Within DFT-r2SCAN, NiPtLi<sub>12</sub> in P2/m, #10 (remark: doubtful: it includes the strain energy of another functional's geometry) is found to have a mixing enthalpy with respect to R-3m NiLi<sub>6</sub> and R-3m PtLi<sub>6</sub> of 0.421 meV atom⁻¹.